DFT results

[r²SCAN] InAl5As6 (R3), neutral arsenic vacancy (V(As)) (site 1 of 4), 24-atom cell (remark: doubtful): computed max. energy gap near EF = 0.628 eV
[HSE] SrAgO2 (C2/m) (remark: doubtful): effective mass of electrons = 0.58 m_e
[GGA-PBEsol] Cs2MnSe2 (Ibam), neutral native selenium interstitial (Se(i)), 30-atom cell, from the pure elements (remark: not the ground state): formation enthalpy = 0.4 eV
[HSEsol] Ba2HgSb2 (Cmc2_1): effective mass of electrons = 0.11 m_e
[r²SCAN] cubic BN, neutral native nitrogen interstitial (N(i)), 54-atom cell: computed max. energy gap near EF = 1.976 eV, computed gap between the highest occupied and lowest unoccupied levels = 0.000 eV [measured: undoped BN (zincblende, F-43m): band gap = 6.4 eV (300 K, indirect)]
[MACE-MPA-0 (machine-learned potential)] ZrAl8B18 (C2/c), middle pair: E(pair) − E(isolated defects) = 0.152 eV
[SG4] Y4SiGeS2(100) surface (I-4m2), 8.5 Å film: electronic density of states near the Fermi level (within about 0.2 eV) = 0.268 states/eV per atom
[HSE12s+SOC] Ca2LaY(110) surface (P4mm), 5.3 Å film (remark: doubtful: it includes the strain energy of another functional's geometry): surface energy per unit area = 0.6 J/m²
[optB88-vdW] SnPtSe4 (C2/m), substitutional arsenic impurity at the selenium site (As(Se)) (next to 2 Pt and 1 Sn), 1 in 24: energy of substitution = 0.8 eV
[GGA-PBEsol] Ta2NbTe4 (Pm): volume = 25 A^3/atom
[HSE] AcHO2(010) surface (P2_1/m), 12.2 Å film: surface energy per unit area = 0.7 J/m²
[HSE] ZrV3C4 (R-3m): electronic density of states near the Fermi level (within about 0.2 eV) = 0.375 states/eV per atom
[HSE] MgTiIrRh (F-43m), neutral magnesium antisite on the iridium site (Mg(Ir)), 32-atom cell, from the pure elements (remark: doubtful: it includes the strain energy of another functional's geometry): formation enthalpy = 2.8 eV
[HSE] V3B4 (Immm), (010) surface, 4.5 Å film: workfunction = 4.6 eV
[HSE] Ca2GeS4 (P2_1), neutral calcium vacancy (V(Ca)) (site 1 of 2), 28-atom cell: mean outward relaxation of the nearest neighbours around the defect = -0.015 Å, maximum change in position of a host atom = 1.421 Å
[WC] VNbO4(010) surface (Pbcn), 5.7 Å film (remark: doubtful: it includes the strain energy of another functional's geometry): surface energy per unit area = 1.2 J/m²
[r²SCAN] K4RuN6O12 (R-3), neutral potassium vacancy (V(K)) (site 2 of 2), 46-atom cell (remark: doubtful: the run may have ended in a false, metastable or unconverged electronic or spin state): highest spin magnetic moment among all atomic sites = 0.431 Bohr magnetons
[HSEsol] Rh2Cu (P-3m1): electronic density of states near the Fermi level (within about 0.4 eV) = 0.752 states/eV per atom
[r²SCAN] In5P2Sb3 (Immm), (010) surface, 8.7 Å film: workfunction = 4.6 eV
[GGA-PBEsol] BaMg2AuAg (I4mm), substitutional potassium impurity at the barium site (K(Ba)), 1 in 5: electronic density of states near the Fermi level (within about 0.4 eV) = 0.504 states/eV per atom
[HSE] PdNi4, (110) surface slab, about 9 Å thick ({100} on the underlying cubic axes), with Fe for the outermost Pd (remark: doubtful: the run may have ended in a false, metastable or unconverged electronic or spin state): electronic density of states near the Fermi level (within about 0.2 eV) = 0.244 states/eV per atom, spin polarisation near the Fermi level = -11.48 %, highest spin magnetic moment among all atomic sites = 3.492 Bohr magnetons
[r²SCAN] Cs2IrFCl5(100) surface (I4mm), 14.2 Å film: ionization energy = 6.2 eV
[r2SCAN+rVV10+SOC] Cs2RbGaF6(110) surface (Fm-3m), 6.5 Å film: computed Eg = 5.9 eV
[GGA-PBEsol] Zr5Fe4Co (P4/mmm): bulk modulus B0 = 167 GPa
[MACE-MPA-0 (machine-learned potential)] ZrTaC2(010) surface (C2/m), 4.8 Å film: surface energy per unit area = 3.1 J/m²
[GGA-PBEsol] MgVO3 (Cmcm), Nb substituting for Mg, 1 in 6: cell spin magnetic moment = 9 Bohr magnetons, highest spin magnetic moment among all atomic sites = 1.472 Bohr magnetons
[r²SCAN] Mg6LaCu2 (P4/mmm): E_f = -0.1 eV atom⁻¹
[r²SCAN] BaGdO3(10-10) surface (R-3c), 3.6 Å film (remark: doubtful: the cells may differ in a second way, such as a distortion that only some of them made, so their differences needn't come from the stated change): surface energy per unit area = 0.8 J/m²
[GGA-PBEsol] Ni2GaS3 (Cc): bulk modulus B0 = 105 GPa
[r2SCAN+SOC] Ti4In (Immm), (010) surface, 3.9 Å film (remark: doubtful: it includes the strain energy of another functional's geometry): surface energy per unit area = 1.8 J/m²
[r²SCAN] TiIrO4, (110) surface slab, about 9 Å thick ({100} on the underlying tetragonal axes): electronic density of states near the Fermi level (within about 0.2 eV) = 0.468 states/eV per atom
[GGA-PBEsol] Cr4Fe (C2/m): minimum distance between any two atoms = 2.406 Å